- Sn3SiO8 (Cmmm, no. 65), +3% isotropic strain within the (100) plane: MACE-MPA-0 (machine-learned potential) strain energy per atom 26.69 meV per atom, average of the two in-plane principal stresses (tension taken as positive) 11.98 GPa
- AuNiO2 (P63/mmc), -1.5% uniaxial strain along [1-100]: MACE-MPA-0 (machine-learned potential) strain energy per atom 0.864 meV per atom, applied uniaxial stress (σ > 0 for tension) -1.574 GPa
- SnPbSi2Ge4 (Fmm2), -4.5% biaxial strain in the (001) plane: PET-MAD-S 1.6 (machine-learned potential) strain energy per atom 33.54 meV per atom, average of the two in-plane principal stresses (tension taken as positive) -4.835 GPa
- In6P5As (Pm, no. 6), +3% isotropic strain within the (001) plane: GFN1-xTB (tight binding) strain energy per atom 15.98 meV per atom, average of the two in-plane principal stresses (tension taken as positive) 3.187 GPa
- beta-Si3N4 (P63/m, no. 176), +3.6% biaxial (0001) strain at constant perpendicular cell length: DFT (PBEsol) strain energy per atom 47.14 meV per atom, average of the two in-plane principal stresses (tension taken as positive) 18.88 GPa
- Na2MnCl4 (Pbam), -1.5% uniaxial strain along [001]: SevenNet-l3i5 (machine-learned potential) strain energy per atom 0.599 meV per atom, applied uniaxial stress (σ > 0 for tension) -0.559 GPa
- hexagonal CdSe, ε_[0001] = +2%, uniaxial: rev-vdW-DF2 strain energy per atom 1.982 meV per atom, applied uniaxial stress (σ > 0 for tension) 1.118 GPa
- zinc-blende ZnS, +1% isotropic strain within the (001) plane: DFT (PBEsol) strain energy per atom 0.979 meV per atom, average of the two in-plane principal stresses (tension taken as positive) 0.906 GPa
- GeBi2Te4, nanosheet, in-plane ε_xx = ε_yy = +6%: DFT (PBE) strain energy per atom 43.61 meV per atom, average in-plane stress (tensile positive) 4.515 N/m
- V3Mn3Sn2 (Pm, no. 6), ε_[010] = +1%, uniaxial: MACE-MPA-0 (machine-learned potential) strain energy per atom 0.694 meV per atom, applied uniaxial stress (σ > 0 for tension) 1.476 GPa
- SnGe3 (P-3m1, no. 164), +3% isotropic strain within the (0001) plane: DFT (PBE) strain energy per atom 17.02 meV per atom, average of the two in-plane principal stresses (tension taken as positive) 3.210 GPa
- cubic CsCdCl3, +2% isotropic strain within the (001) plane: PBE+D3 strain energy per atom 4.832 meV per atom, average of the two in-plane principal stresses (tension taken as positive) 1.247 GPa
- AuSn8Sb (C222, no. 21), +0.75% isotropic strain within the (001) plane: PET-OMAD-S (machine-learned potential) strain energy per atom 0.552 meV per atom, average of the two in-plane principal stresses (tension taken as positive) 0.422 GPa
- LiSbTe2 (P-3m1, no. 164), ε_[0001] = -1%, uniaxial: MACE-MPA-0 (machine-learned potential) strain energy per atom 0.263 meV per atom, applied uniaxial stress (σ > 0 for tension) -0.300 GPa
- shandite-type Pd3Pb2S2, ε_[11-20] = -1%, uniaxial: DFT (PBEsol) strain energy per atom 0.357 meV per atom, applied uniaxial stress (σ > 0 for tension) -0.562 GPa
- Ti4VCN4 (R3m, no. 160), +1.5% biaxial (0001) strain at constant perpendicular cell length: GFN1-xTB (tight binding) strain energy per atom 8.117 meV per atom, average of the two in-plane principal stresses (tension taken as positive) 8.042 GPa
- zinc-blende GaN, ε_[001] = +1.6%, uniaxial: DFT (PBE) strain energy per atom 1.543 meV per atom, applied uniaxial stress (σ > 0 for tension) 2.735 GPa
- BiSb3Te6 (Pm, no. 6), uniaxial strain ∥ [010]: -3%, transverse dimensions constant: PBE+D3(BJ) strain energy per atom 7.246 meV per atom, applied uniaxial stress (σ > 0 for tension) -2.501 GPa
- CdHgSeTe (Pmm2, no. 25), +1.8% shear deformation between [001] and [010]: revTPSS strain energy per atom 0.549 meV per atom, shear component of the stress tensor 0.312 GPa
- GaAlSb2 (P-4m2, no. 115), ε_[110] = +3%, uniaxial: WC strain energy per atom 4.627 meV per atom, applied uniaxial stress (σ > 0 for tension) 1.763 GPa
- cubic LaAlO3 (Pm-3m), +3% biaxial strain in the (110) plane: DFT (PBEsol) strain energy per atom 24.90 meV per atom, average of the two in-plane principal stresses (tension taken as positive) 12.06 GPa
- WMo3S4Se4 (P3m1, no. 156), ε_[11-20] = +3%, uniaxial: PBE+D3(BJ) strain energy per atom 9.457 meV per atom, applied uniaxial stress (σ > 0 for tension) 5.343 GPa
- Ba2ZrSnO6 (Fm-3m, no. 225), ε_[111] = -0.75%, uniaxial: DFT (PBE) strain energy per atom 0.608 meV per atom, applied uniaxial stress (σ > 0 for tension) -1.632 GPa
- K4ZnBiAs (R3m, no. 160), +0.5% isotropic strain within the (10-10) plane: r2SCAN meta-GGA strain energy per atom 0.210 meV per atom, average of the two in-plane principal stresses (tension taken as positive) 0.164 GPa